DFT results

r²SCAN+rVV10 run on adsorbate-free Mo (110) facet, surface Mo atom (bonded to H and 10 Mo; level with the adsorbate-free surface's top heavy atom; one of 4 alike) beside reacted SiH3(NEt2) (split into C4H11NSi (on Mo) and 2 × H (on Mo)), coverage 0.89 per nm² (remark: other products may be lower) finished: bond length Mo-H = 2.04 Å, shortest bond length Mo-Mo = 2.67 Å, longest bond length Mo-Mo = 3.15 Å